Crystal; Case; Functional; Remark; Result
amorphous In-Ga-Zn-O (In:Ga:Zn = 2:2:1); "O atom (bonded to 3 In and 1 Zn; 3.00 Å from the defect) at interstitial H (charge -1; as H on metal; nearest metals In at 1.9 Å, In at 2.0 Å, In at 2.8 Å, In at 3.1 Å and In at 3.4 Å)"; r2SCAN; "such values missed their lab check; a learned potential made the glass; usually not the lowest form at this charge"; "¹⁷O quadrupolar coupling constant C_Q -2.72 MHz; quadrupolar asymmetry parameter ηQ 0.51"
non-crystalline SiO2 with 4.1 surface OH groups per square nanometer; reaction O-H* + Ru(dmpd)2 → O-Ru(dmpd)* + Hdmpd (Ru(dmpd)2 = bis(2,4-dimethylpentadienyl)ruthenium), at a gas pressure of 10 Pa, in a 1.45 nm² simulation cell; transition-state theory on rev-vdW-DF2//r2SCAN+rVV10; "this method missed its lab check on sticking probabilities; a higher saddle may lie on the way; a lower path may exist; one patch of a glass that a learned potential made; the saddle may be that of another motion; the slab has a lower form"; "Arrhenius Ea of the reaction from the adsorbed state at 250 °C 1.31 eV; log10[k(250 °C)/s⁻¹] for the adsorbed precursor state reacting -0.1; log10(k_−1/s⁻¹) for the reverse step at 250 °C 5.2; log10 γ (γ = reaction probability per collision) at 250 °C -8.4"
the reaction Mo(CO)3* → Mo(CO)2* + CO* on Mo/N-terminated β-Mo2N(001); -; r2SCAN+rVV10//rev-vdW-DF2; "this method puts whole depositions too far uphill; the surface itself rearranges"; surface reaction energy ΔE, each adsorbate in its own cell -0.62 eV
amorphous InGaZnO4 cooled from the melt at 3 K/ps; "Zn atom (neighbours O at 1.92, 1.93, 2.06 and 2.18 Å; nearest metal Zn at 2.86 Å; 2.28 Å from the defect) at an O vacancy (charge +2; the missing O was bonded to 1 In, 1 Ga and 2 Zn; nearest metals Zn at 2.1 Å, In at 2.2 Å, Zn at 2.3 Å, Ga at 2.6 Å and Ga at 3.6 Å)"; LAK ΔSCF on r2SCAN geometries; "not checked against measurements; a learned potential made the glass; includes a lasting rearrangement of the glass; without the cell's charged background, about 0.2 eV higher per unit of positive charge"; ΔBE(Zn 2p) relative to the Zn mean in the defect-free film 0.56 eV
reaction InFBr2⁺(g) → InBr2⁺(g) + F(g); -; ωB97M-V//ωB97X-D3(BJ); not checked against measurements; dissociation energy at 0 K 1.65 eV
H loss from cyclo[C(CH2CH)CH(O)CHCHCHCH]* to the surface, giving cyclo[C(CHCH)CH(O)CHCHCHCH]* + H*, on Ru(10-11); -; harmonic transition-state theory on rev-vdW-DF2; this method missed its lab check on barriers; "decadic logarithm of the forward rate coefficient in s⁻¹ at 200 °C 10.9; decadic logarithm of the forward rate coefficient in s⁻¹ at 300 °C 11.3; decadic logarithm of the forward rate coefficient in s⁻¹ at 400 °C 11.6; log10 kb (s⁻¹ per site, unit coverages) at 300 °C 4.8"
gas-phase dissociation AlH(SiMe3) → Al(SiMe3) + H; -; r2SCAN-D4//ωB97X-D3(BJ); not checked against measurements; bond strength (BDE, 0 K) 2.58 eV
intermediate complex in the ligand exchange ScBr3 + AlI3 → ScBr2I + AlBrI2 in the gas phase; S = 0, new bonds formed and old bonds not yet broken; ωB97X-D3(BJ); -; "entropy change from the isolated reactants at 298 K and 1 bar -167.4 J/(mol K); total Hirshfeld charge of the reactant 1 fragment -0.04 e"